Computed values

monoclinic In7GaSe5S3 (space group Pm); r2SCAN+D3(BJ); conduction-band effective mass 0.15 m0
monoclinic WMoSSe3 (space group P21/m), free-standing 2D crystal, 2 layers; TM; conduction-band effective mass 0.82 m0
rhombohedral Sb2S2Te (space group R3m); rVV10; conduction-band effective mass 0.48 m0
tetragonal CaSiN2 (space group I-42d); HSEsol; conduction-band effective mass 1.13 m0
rhombohedral B6P (space group R-3m); WC; conduction-band effective mass 0.37 m0
Zn2SnGeO6 (space group R3); HSE06; conduction-band effective mass 0.24 m0
trigonal YGaN2 (space group P3m1); HSEsol; conduction-band effective mass 0.17 m0
monoclinic MgLi2SiSeS3 (space group Cm); TASK; conduction-band effective mass 0.51 m0
β-TeI (space group C2/m), sheet, 1 layer; HISS; conduction-band effective mass 0.38 m0
tetragonal Ca5Bi2O2 (space group P4/mmm); MS0; conduction-band effective mass 0.19 m0
tetragonal Be2CuGaSe4 (space group I-42m); HSE06 (remark: doubtful); conduction-band effective mass 0.40 m0
rhombohedral Pb3Sn2Se4Te (space group R3m); r2SCAN; conduction-band effective mass 0.17 m0
rhombohedral Cs5CuAs2 (space group R-3m); r2SCAN+D3(BJ)-ATM; conduction-band effective mass 0.44 m0
orthorhombic CoTeMoO6 (space group P21212); rVV10 (remark: not the ground state; doubtful); conduction-band effective mass 7.24 m0
rhombohedral MgPb3S2Se2 (space group R-3m); r2SCAN+rVV10; conduction-band effective mass 0.26 m0
tetragonal Sr2ZnO2I2 (space group I4/mmm), free-standing 2D crystal, 1 layer; r2SCAN+D3(BJ); conduction-band effective mass 0.43 m0